Relaxed structures from a DFT study of these cases:
- Sn on Ga's site with added H near the interface of amorphous HfO2 on amorphous InGaZnO4
- Sn on Ga's site near the interface of amorphous HfO2 on amorphous InGaZnO4

They can include metastable forms and reference structures, such as a clean host or a free molecule. Learned potentials proposed many of the starting structures, and made any amorphous part.

A periodic cell (Ga19HHf40In20O160SnZn20, charge +2), relaxed in r2SCAN:
261
Lattice="11 0 0 0 11 0 0 0 26.3517" pbc="T T T"
O 7.861 0.94 0.093
O 6.013 8.427 0.099
In 1.757 9.369 0.124
O 4.388 5.709 0.422
O 5.213 0.105 0.482
Ga 0.952 4.334 0.738
O 3.399 8.261 0.684
In 9.5 2.167 0.807
Zn 5.316 2.043 0.994
O 10.461 5.635 0.981
O 0.137 8.113 1.014
Zn 6.985 7.581 1.611
O 7.747 9.521 1.591
O 7.14 5.565 1.65
In 4.8 9.575 1.791
In 9.806 9.798 1.804
O 0.851 10.341 1.837
In 1.994 1.08 1.857
Zn 7.288 0.533 2.018
O 0.844 2.843 1.985
O 1.835 5.412 2.039
Ga 8.89 5.354 2.091
O 3.756 2.198 2.211
In 3.648 6.606 2.18
O 6.779 2.512 2.277
Sn 0.4 6.84 2.536
O 9.275 0.865 2.587
O 9.313 3.699 2.73
O 9.297 7.084 2.693
O 5.349 7.785 2.794
Zn 3.034 3.797 2.941
O 3.254 10.508 2.863
Zn 6.172 4.19 2.961
O 1.926 7.911 3.13
O 5.91 10.921 3.325
O 4.539 4.959 3.476
Ga 1.672 9.722 3.598
Zn 4.283 0.975 3.74
In 0.2 3.606 3.835
Zn 8.135 2.438 3.876
O 10.263 9.32 3.899
O 1.208 0.67 4.11
O 10.927 5.81 4.303
O 2.066 3.964 4.614
O 7.604 6.047 4.605
In 10.186 0.351 4.658
In 9.017 7.698 4.708
In 5.711 7.189 4.782
Ga 6.809 10.433 4.831
H 0.655 5.876 4.943
O 6.733 3.308 4.999
O 3.594 6.816 4.952
O 7.197 8.697 4.989
O 8.154 0.711 5.213
O 10.17 2.574 5.249
O 3.738 1.747 5.399
O 2.12 9.497 5.428
In 3.648 4.818 5.639
Ga 7.223 4.823 5.924
In 2.025 0.644 6.128
Zn 5.403 2.183 6.11
Ga 2.976 8.04 6.139
O 5.937 0.112 6.309
O 5.587 5.598 6.36
O 10.974 10.725 6.53
O 9.86 7.574 6.587
O 4.744 8.457 6.712
Zn 0.374 8.811 6.886
Ga 10.602 3.07 6.995
Ga 7.725 0.985 7.106
O 0.049 4.802 7.401
O 8.314 4.882 7.407
O 1.767 7.415 7.352
Ga 4.869 10.139 7.472
O 0.982 1.939 7.622
O 3.228 4.498 7.637
O 6.464 2.268 7.698
Ga 9.711 6.107 7.65
O 3.135 10.719 7.727
O 9.173 2.166 7.796
Zn 5.538 6.971 7.773
O 8.46 10.572 8.026
Zn 1.701 5.626 8.174
In 10.384 0.394 8.475
O 7.204 7.257 8.69
O 0.591 9.537 8.869
In 7.774 3.473 8.96
O 5.765 10.421 9.02
Zn 2.007 2.29 9.186
Ga 4.176 4.531 9.315
O 4.495 6.438 9.289
In 7.557 9.189 9.261
Ga 2.375 10.007 9.292
O 10.273 6.673 9.364
Zn 5.479 1.381 9.457
O 3.925 2.666 9.559
O 6.081 4.473 10.04
O 3.647 8.902 9.999
O 2.375 5.41 10.138
Ga 10.887 8.348 10.123
O 2.127 0.479 10.301
O 7.152 1.953 10.286
O 10.07 0.932 10.429
O 9.023 3.972 10.588
In 6.325 6.592 10.578
Ga 3.148 7.148 10.583
O 9.254 9.041 10.611
Ga 9.623 5.696 10.812
O 1.329 2.764 10.961
O 1.397 7.92 11.096
O 6.475 8.77 11.085
Ga 4.908 9.829 11.127
O 5.042 0.654 11.31
In 8.286 0.644 11.378
Zn 0.63 0.612 11.585
In 3.377 1.833 11.588
O 8.172 6.439 11.636
Zn 6.73 3.329 11.726
Ga 1.694 4.41 11.671
O 10.987 5.211 11.932
O 4.541 6.746 11.903
O 3.502 3.919 12.125
In 9.843 3.224 12.456
In 8.572 8.447 12.572
O 0.244 9.938 12.562
O 4.206 9.395 12.789
O 7.909 2.166 12.893
Ga 4.456 5.221 12.903
Ga 1.044 8.328 12.985
O 8.047 10.498 13.039
O 10.758 1.553 13.207
O 6.185 4.531 13.164
O 2.624 0.998 13.327
O 2.002 6.683 13.449
O 10.378 7.477 13.367
Zn 5.501 8.233 13.487
O 1.181 3.912 13.598
Zn 7.759 5.794 13.734
O 7.204 7.621 13.856
O 9.374 4.593 13.999
Zn 10.253 10.711 13.963
Hf 0.211 5.718 14.135
Zn 3.272 10.313 14.158
Hf 1.418 2.113 14.467
Hf 7.409 0.968 14.631
O 4.245 5.503 14.729
O 1.838 8.852 14.738
O 5.644 2.256 15.063
Hf 2.98 7.124 15.265
O 4.699 8.206 15.319
Hf 5.67 4.233 15.398
O 8.953 10.877 15.401
O 0.654 0.31 15.518
O 8.419 2.358 15.726
O 7.336 5.215 15.709
O 6.074 10.831 15.72
O 2.87 2.607 15.842
O 1.636 5.648 15.831
O 0.083 2.792 15.934
O 10.184 6.017 15.918
O 3.336 10.724 16.06
Hf 9.183 4.263 16.205
Hf 4.511 1.258 16.512
Hf 9.991 1.156 16.574
Hf 1.304 9.735 16.704
Hf 5.833 9.038 16.755
O 7.512 8.05 16.916
O 2.397 7.851 17.133
O 10.8 8.265 17.122
O 5.37 4.285 17.332
Hf 0.591 6.415 17.434
Hf 1.757 3.351 17.469
O 10.88 4.339 17.652
O 10.47 10.608 17.837
O 5.086 7.408 17.905
O 5.85 1.476 18.024
O 8.306 4.612 17.985
Hf 6.749 6.111 18.116
Hf 9.036 8.762 18.117
O 9.331 1.999 18.305
O 3.465 2.273 18.255
O 2.24 10.258 18.351
O 2.117 5.137 18.543
O 5.093 9.928 18.506
O 7.957 10.41 18.554
O 1.023 1.984 18.667
Hf 3.547 8.496 18.985
Hf 5.212 3.221 19.125
O 8.123 7.181 19.174
Hf 9.82 3.806 19.306
O 10.594 6.113 19.32
Hf 9.654 0.447 19.632
Hf 6.298 0.254 19.713
Hf 2.552 0.846 19.658
O 5.846 5.297 19.688
O 1.671 7.763 19.675
O 9.978 8.877 19.974
O 6.834 2.509 20.153
Hf 1.394 5.755 20.349
O 4.554 1.273 20.365
O 0.49 0.176 20.613
O 8.657 4.806 20.587
O 4.273 7.604 20.649
O 2.985 9.923 20.605
O 0.438 4.026 20.726
O 9.659 2.227 20.782
O 4.156 3.834 20.765
O 8.093 0.177 20.908
Hf 9.267 6.741 20.885
Hf 0.807 9.118 21.001
O 2.272 1.989 21.377
O 5.969 9.925 21.43
Hf 4.693 5.717 21.541
Hf 7.535 3.533 21.709
O 0.175 7.024 21.747
Hf 0.381 2.246 21.842
O 7.866 7.829 21.838
O 2.569 5.922 21.962
Hf 4.169 9.218 22.221
Hf 4.123 2.333 22.279
O 6.525 5.203 22.275
Hf 7.865 9.785 22.355
O 10.037 9.553 22.546
O 2.087 8.679 22.58
O 4.024 0.219 22.831
O 6.166 2.395 22.882
O 8.978 5.705 22.921
O 5.077 7.403 23.1
O 4.171 4.284 23.181
O 8.678 2.949 23.292
O 0.627 0.832 23.443
Hf 1.549 6.947 23.398
O 0.383 3.401 23.522
Hf 7.249 6.718 23.54
O 8.5 0.174 23.961
O 7.267 8.754 24.107
O 3.266 2.139 24.279
Hf 9.702 4.428 24.347
Hf 10.38 10.455 24.297
O 6.124 0.264 24.553
Hf 7.299 1.962 24.552
O 0.119 6.03 24.606
O 3.899 9.274 24.55
O 2.954 6.313 24.69
Hf 4.131 0.254 24.834
O 0.609 8.672 24.812
O 5.897 5.834 24.869
Hf 1.206 2.09 24.983
Hf 4.017 4.339 25.135
O 8.495 6.343 25.336
Hf 4.562 7.408 25.286
O 5.602 3.059 25.706
O 8.28 3.546 25.711
Hf 10.157 7.351 25.756
O 9.294 9.303 25.821
Hf 7.262 9.968 25.759
O 10.781 0.839 25.91
O 10.78 3.4 25.955
O 2.305 3.672 26.026
O 2.397 0.426 26.102
Zn 6.829 4.802 26.212

A periodic cell (Ga19HHf40In20O160SnZn20, charge +2), relaxed in r2SCAN:
261
Lattice="11 0 0 0 11 0 0 0 26.3517" pbc="T T T"
O 7.84 0.989 0.061
O 6.065 8.37 0.138
In 1.777 9.345 0.124
O 5.223 0.031 0.454
O 4.374 5.697 0.456
Ga 1.063 4.306 0.74
O 3.408 8.233 0.707
In 9.468 2.206 0.792
H 9.68 5.052 0.815
Zn 5.265 1.974 0.945
O 10.423 5.671 0.852
O 0.136 8.054 0.989
O 7.707 9.664 1.57
Zn 7.099 7.606 1.675
O 7.114 5.494 1.813
In 4.816 9.531 1.808
In 9.772 9.812 1.773
O 0.818 10.313 1.79
In 1.946 1.049 1.862
Zn 7.264 0.55 2.022
O 1.754 5.476 2.009
O 0.912 2.899 2.058
O 3.737 2.126 2.196
In 3.614 6.578 2.224
O 6.673 2.436 2.293
Sn 0.323 6.85 2.541
O 8.985 7.331 2.546
O 9.284 0.907 2.572
O 9.214 3.729 2.725
Zn 5.991 4.133 2.789
O 5.373 7.744 2.806
O 3.224 10.444 2.845
Zn 2.944 3.64 3.028
Ga 8.601 5.49 2.976
O 1.863 7.894 3.155
O 5.879 10.865 3.35
O 4.417 4.885 3.466
Ga 1.62 9.7 3.606
Zn 4.252 0.905 3.733
Zn 8.068 2.44 3.831
In 0.119 3.772 3.844
O 10.329 9.375 3.875
O 10.441 5.811 3.982
O 1.225 0.646 4.079
In 10.196 0.442 4.626
O 7.728 6.006 4.596
O 1.99 3.981 4.658
In 9.108 7.82 4.704
In 5.705 7.275 4.804
Ga 6.816 10.441 4.844
O 3.596 6.858 4.916
O 6.71 3.313 5.001
O 7.24 8.701 5.026
O 8.152 0.731 5.195
O 10.202 2.607 5.249
O 3.723 1.736 5.372
O 2.077 9.488 5.449
In 3.606 4.869 5.599
Ga 7.215 4.799 5.935
In 2.014 0.655 6.118
Zn 5.379 2.191 6.1
Ga 2.966 8.043 6.138
O 5.943 0.13 6.313
O 5.627 5.689 6.283
O 10.958 10.765 6.506
O 9.891 7.61 6.593
O 4.751 8.481 6.683
Zn 0.411 8.845 6.882
Ga 10.63 3.085 6.991
Ga 7.728 1.019 7.093
O 0.054 4.806 7.449
O 8.313 4.914 7.401
O 1.814 7.449 7.415
Ga 4.868 10.158 7.47
O 0.996 1.948 7.628
O 3.28 4.534 7.605
Ga 9.732 6.126 7.636
O 6.462 2.3 7.683
O 3.133 10.73 7.718
O 9.179 2.193 7.783
Zn 5.543 6.998 7.768
O 8.453 10.601 8.018
Zn 1.722 5.632 8.154
In 10.38 0.415 8.462
O 7.205 7.284 8.681
O 0.59 9.565 8.86
In 7.789 3.488 8.955
O 5.761 10.436 9.018
Zn 2.012 2.287 9.196
Ga 4.191 4.544 9.306
O 4.509 6.452 9.277
In 7.56 9.213 9.256
Ga 2.38 10.015 9.285
O 10.263 6.699 9.359
Zn 5.485 1.399 9.455
O 3.929 2.681 9.552
O 6.092 4.487 10.03
O 3.654 8.913 9.993
O 2.396 5.41 10.126
Ga 10.889 8.366 10.11
O 2.144 0.483 10.304
O 7.164 1.962 10.274
O 10.082 0.95 10.421
O 9.025 3.986 10.591
In 6.335 6.609 10.571
Ga 3.154 7.157 10.566
O 9.258 9.068 10.605
Ga 9.632 5.709 10.805
O 1.336 2.769 10.967
O 1.401 7.928 11.08
O 6.481 8.785 11.08
Ga 4.913 9.843 11.122
O 5.053 0.668 11.309
In 8.298 0.654 11.371
Zn 0.637 0.615 11.578
In 3.388 1.843 11.592
O 8.181 6.454 11.629
Zn 6.75 3.34 11.719
Ga 1.704 4.42 11.665
O 10.998 5.221 11.923
O 4.547 6.753 11.891
O 3.507 3.926 12.13
In 9.859 3.23 12.45
In 8.577 8.457 12.565
O 0.253 9.941 12.555
O 4.213 9.403 12.785
O 7.92 2.172 12.887
Ga 4.468 5.23 12.895
Ga 1.051 8.328 12.973
O 8.05 10.505 13.031
O 10.764 1.552 13.202
O 6.195 4.539 13.157
O 2.631 1.002 13.328
O 2.009 6.684 13.438
O 10.383 7.483 13.363
Zn 5.509 8.244 13.483
O 1.177 3.913 13.594
Zn 7.766 5.801 13.733
O 7.211 7.628 13.852
O 9.38 4.598 13.993
Zn 10.264 10.711 13.96
Hf 0.215 5.722 14.131
Zn 3.273 10.314 14.155
Hf 1.421 2.115 14.464
Hf 7.415 0.967 14.622
O 4.254 5.505 14.722
O 1.843 8.85 14.732
O 5.65 2.254 15.052
Hf 2.986 7.123 15.258
O 4.705 8.206 15.315
Hf 5.676 4.231 15.391
O 8.96 10.875 15.393
O 0.659 0.308 15.516
O 8.425 2.355 15.723
O 7.342 5.213 15.706
O 6.081 10.826 15.711
O 2.873 2.607 15.838
O 1.64 5.651 15.822
O 0.087 2.787 15.932
O 10.19 6.013 15.917
O 3.34 10.722 16.058
Hf 9.189 4.26 16.201
Hf 4.517 1.255 16.501
Hf 9.995 1.15 16.572
Hf 1.309 9.729 16.7
Hf 5.843 9.033 16.751
O 7.521 8.044 16.915
O 2.405 7.845 17.128
O 10.808 8.258 17.123
O 5.375 4.273 17.325
Hf 0.6 6.408 17.433
Hf 1.76 3.341 17.468
O 10.885 4.333 17.651
O 10.473 10.6 17.834
O 5.094 7.397 17.899
O 5.85 1.461 18.016
O 8.313 4.607 17.983
Hf 6.754 6.102 18.117
Hf 9.043 8.752 18.119
O 3.469 2.263 18.25
O 9.338 1.993 18.305
O 2.245 10.243 18.348
O 2.121 5.129 18.541
O 5.1 9.913 18.504
O 7.963 10.401 18.552
O 1.028 1.969 18.662
Hf 3.555 8.482 18.98
Hf 5.216 3.206 19.118
O 8.125 7.174 19.177
Hf 9.822 3.804 19.305
O 10.596 6.104 19.319
Hf 9.657 0.439 19.63
Hf 2.561 0.83 19.65
Hf 6.304 0.24 19.71
O 5.853 5.279 19.686
O 1.678 7.752 19.67
O 9.985 8.867 19.977
O 6.843 2.493 20.132
Hf 1.397 5.746 20.349
O 4.559 1.257 20.358
O 0.492 0.166 20.614
O 8.665 4.802 20.595
O 4.279 7.584 20.649
O 2.993 9.903 20.599
O 0.444 4.016 20.725
O 9.662 2.22 20.783
O 4.163 3.817 20.765
O 8.097 0.168 20.907
Hf 9.271 6.742 20.89
Hf 0.818 9.104 21
O 2.277 1.975 21.361
O 5.975 9.909 21.421
Hf 4.698 5.694 21.543
Hf 7.533 3.514 21.696
O 0.186 7.022 21.74
Hf 0.39 2.229 21.831
O 7.867 7.827 21.844
O 2.575 5.902 21.963
Hf 4.183 9.19 22.215
Hf 4.126 2.312 22.274
O 6.53 5.187 22.275
Hf 7.869 9.787 22.366
O 2.1 8.668 22.581
O 10.033 9.549 22.561
O 4.027 0.18 22.816
O 6.163 2.379 22.849
O 8.979 5.719 22.925
O 5.098 7.371 23.11
O 4.186 4.267 23.191
O 8.664 2.958 23.295
O 0.627 0.832 23.439
Hf 1.574 6.936 23.4
O 0.384 3.393 23.519
Hf 7.227 6.719 23.531
O 8.491 0.174 23.957
O 7.259 8.752 24.117
O 3.244 2.092 24.234
Hf 9.728 4.428 24.308
Hf 10.369 10.479 24.302
O 6.113 0.272 24.532
Hf 7.268 1.988 24.563
O 0.102 6.064 24.565
O 3.913 9.243 24.57
O 2.97 6.311 24.699
Hf 4.121 0.232 24.817
O 0.604 8.706 24.817
O 5.906 5.789 24.91
Hf 1.225 2.087 24.979
Hf 4.102 4.33 25.151
O 8.465 6.354 25.343
Hf 4.574 7.388 25.337
O 5.599 2.971 25.666
O 8.313 3.59 25.717
Hf 10.131 7.393 25.715
O 9.283 9.332 25.845
Hf 7.227 9.992 25.764
O 10.768 0.885 25.905
O 10.825 3.446 25.986
O 2.382 3.624 26.025
O 2.392 0.416 26.095
Zn 7.035 4.994 26.285

A periodic cell (Ga19HHf40In20O160SnZn20, charge +2), relaxed in r2SCAN:
261
Lattice="11 0 0 0 11 0 0 0 26.3517" pbc="T T T"
O 7.897 1.053 0.022
O 6.052 8.396 0.138
O 4.422 5.707 0.436
O 5.23 0.068 0.479
Ga 1.02 4.327 0.722
O 3.429 8.179 0.744
In 9.457 2.321 0.823
O 10.836 5.792 0.771
Zn 5.235 2.003 0.975
O 10.442 8.089 1.357
Zn 6.754 7.222 1.477
O 7.773 9.786 1.49
In 9.839 10.084 1.659
O 0.943 10.21 1.695
O 6.993 5.261 1.8
In 4.866 9.523 1.819
In 1.928 1.064 1.881
Zn 7.249 0.549 2.02
O 0.789 2.863 2.005
H 9.144 7.673 1.991
O 3.715 2.154 2.244
O 1.932 5.281 2.159
In 3.675 6.518 2.236
O 6.671 2.356 2.334
Sn 0.519 6.767 2.417
O 9.33 0.98 2.601
O 8.416 7.305 2.566
O 9.193 3.696 2.727
O 5.34 7.705 2.833
O 3.264 10.448 2.833
Ga 8.517 5.409 2.911
Zn 5.972 3.967 3.007
Zn 2.916 3.669 3.069
O 1.954 7.873 3.066
O 5.886 10.8 3.386
Ga 1.671 9.671 3.548
O 4.44 4.852 3.58
Zn 4.277 0.888 3.734
In 0.083 3.789 3.812
O 10.344 5.924 3.78
O 10.252 9.373 3.843
Zn 8.127 2.369 3.878
O 1.215 0.594 4.032
In 10.199 0.38 4.638
O 7.728 5.921 4.592
O 1.917 3.942 4.716
In 9.102 7.789 4.669
In 5.705 7.213 4.822
Ga 6.824 10.374 4.873
O 6.712 3.261 4.998
O 3.582 6.832 4.957
O 7.231 8.636 5.107
O 8.159 0.676 5.215
O 10.175 2.599 5.222
O 3.716 1.715 5.371
O 2.081 9.454 5.402
In 3.562 4.846 5.636
Ga 7.208 4.752 5.948
In 2.018 0.617 6.095
Zn 5.369 2.143 6.119
Ga 2.968 8.039 6.161
O 5.947 0.101 6.329
O 5.625 5.642 6.313
O 10.983 10.74 6.51
O 9.898 7.566 6.562
O 4.75 8.454 6.708
Zn 0.394 8.815 6.881
Ga 10.637 3.07 6.963
Ga 7.734 0.992 7.102
O 0.046 4.792 7.44
O 8.308 4.888 7.41
O 1.805 7.45 7.433
Ga 4.87 10.13 7.485
O 1.002 1.932 7.604
O 3.247 4.514 7.635
Ga 9.72 6.108 7.635
O 6.473 2.284 7.68
O 3.126 10.689 7.701
O 9.19 2.174 7.772
Zn 5.561 6.973 7.775
O 8.467 10.584 8.031
Zn 1.699 5.631 8.176
In 10.395 0.41 8.463
O 7.221 7.263 8.693
O 0.582 9.553 8.861
In 7.801 3.468 8.959
O 5.764 10.423 9.03
Zn 2.021 2.283 9.172
Ga 4.189 4.534 9.319
O 4.517 6.437 9.285
In 7.566 9.196 9.263
Ga 2.374 9.996 9.281
O 10.268 6.688 9.353
Zn 5.493 1.387 9.458
O 3.939 2.667 9.544
O 6.097 4.47 10.04
O 3.657 8.904 9.99
O 2.393 5.411 10.134
Ga 10.889 8.356 10.113
O 2.144 0.476 10.285
O 7.174 1.945 10.271
O 10.089 0.949 10.42
O 9.033 3.977 10.589
In 6.34 6.593 10.58
Ga 3.159 7.152 10.572
O 9.261 9.057 10.614
Ga 9.636 5.701 10.804
O 1.351 2.764 10.949
O 1.404 7.927 11.08
O 6.483 8.772 11.084
Ga 4.918 9.836 11.118
O 5.056 0.662 11.312
In 8.309 0.642 11.371
Zn 0.648 0.617 11.574
In 3.388 1.836 11.579
O 8.187 6.444 11.634
Zn 6.743 3.328 11.718
Ga 1.707 4.41 11.664
O 0.001 5.215 11.921
O 4.551 6.749 11.896
O 3.517 3.921 12.115
In 9.853 3.227 12.451
In 8.58 8.451 12.571
O 0.26 9.944 12.553
O 4.213 9.398 12.781
O 7.918 2.167 12.882
Ga 4.468 5.224 12.896
Ga 1.056 8.33 12.973
O 8.053 10.5 13.032
O 10.769 1.556 13.198
O 6.196 4.534 13.158
O 2.63 1 13.316
O 2.014 6.688 13.438
O 10.39 7.482 13.36
Zn 5.508 8.238 13.48
O 1.192 3.914 13.588
Zn 7.769 5.796 13.729
O 7.211 7.623 13.853
O 9.386 4.597 13.991
Zn 10.27 10.713 13.955
Hf 0.223 5.721 14.126
Zn 3.279 10.317 14.148
Hf 1.429 2.115 14.461
Hf 7.419 0.968 14.621
O 4.257 5.507 14.722
O 1.847 8.854 14.732
O 5.653 2.257 15.057
Hf 2.99 7.128 15.258
O 4.71 8.211 15.317
Hf 5.681 4.235 15.389
O 8.965 10.877 15.389
O 0.666 0.313 15.507
O 8.43 2.358 15.713
O 7.348 5.214 15.699
O 6.086 10.831 15.716
O 2.881 2.61 15.835
O 1.646 5.652 15.819
O 0.093 2.795 15.925
O 10.194 6.014 15.91
O 3.344 10.732 16.048
Hf 9.194 4.261 16.198
Hf 4.524 1.258 16.506
Hf 10.002 1.155 16.564
Hf 1.313 9.738 16.697
Hf 5.852 9.037 16.752
O 7.524 8.034 16.916
O 2.407 7.853 17.127
O 10.81 8.265 17.115
O 5.384 4.293 17.325
Hf 0.597 6.413 17.424
Hf 1.768 3.352 17.462
O 10.889 4.336 17.651
O 10.49 10.606 17.821
O 5.096 7.412 17.903
O 5.869 1.484 18.018
O 8.315 4.613 17.976
Hf 6.767 6.115 18.11
Hf 9.048 8.757 18.117
O 3.48 2.276 18.248
O 9.338 1.991 18.293
O 2.263 10.258 18.34
O 2.123 5.144 18.534
O 5.106 9.934 18.497
O 7.966 10.405 18.533
O 1.038 1.975 18.651
Hf 3.555 8.501 18.97
Hf 5.232 3.226 19.114
O 8.129 7.187 19.183
Hf 9.827 3.791 19.301
O 10.601 6.132 19.309
Hf 9.683 0.435 19.624
Hf 2.564 0.847 19.648
Hf 6.321 0.26 19.7
O 5.863 5.298 19.686
O 1.692 7.773 19.68
O 9.988 8.906 19.973
O 6.851 2.534 20.153
Hf 1.391 5.761 20.338
O 4.572 1.278 20.359
O 0.518 0.167 20.61
O 8.673 4.81 20.573
O 3 9.922 20.598
O 4.161 3.849 20.747
O 0.447 4.03 20.716
O 4.296 7.62 20.65
O 9.707 2.205 20.755
O 8.112 0.172 20.889
Hf 9.27 6.744 20.894
Hf 0.813 9.117 21.015
O 2.287 1.989 21.365
O 5.982 9.935 21.418
Hf 4.689 5.724 21.524
Hf 7.511 3.596 21.711
O 0.187 7.032 21.73
Hf 0.399 2.25 21.846
O 7.883 7.85 21.849
O 2.576 5.927 21.95
Hf 4.179 9.227 22.188
Hf 4.138 2.351 22.258
O 6.507 5.268 22.28
Hf 7.876 9.8 22.357
O 2.093 8.696 22.611
O 10.079 9.536 22.573
O 4.045 0.198 22.842
O 6.167 2.428 22.869
O 8.945 5.712 22.896
O 8.705 2.976 23.232
O 4.188 4.309 23.16
O 5.029 7.472 23.162
Hf 1.571 6.936 23.393
O 0.65 0.848 23.461
O 0.407 3.419 23.509
Hf 7.258 6.76 23.571
O 8.537 0.219 23.911
O 7.238 8.799 24.106
O 3.292 2.177 24.235
Hf 9.737 4.458 24.305
Hf 10.383 10.471 24.312
O 6.154 0.299 24.544
Hf 7.355 1.983 24.519
O 0.089 6.073 24.494
O 2.959 6.298 24.711
Hf 4.179 0.335 24.83
O 3.784 9.339 24.753
O 5.926 5.836 24.902
Hf 1.209 2.098 25.002
O 0.664 8.668 24.956
Hf 4.044 4.333 25.115
O 8.512 6.428 25.316
Hf 4.554 7.399 25.325
O 8.29 3.604 25.638
O 5.592 3.041 25.719
O 9.298 9.336 25.748
Hf 10.178 7.364 25.786
Hf 7.283 10.015 25.784
O 10.793 3.422 25.937
O 10.791 0.843 25.954
O 2.35 3.654 26.022
O 2.447 0.572 26.11
Zn 6.834 4.742 26.274
In 2.025 9.47 26.313
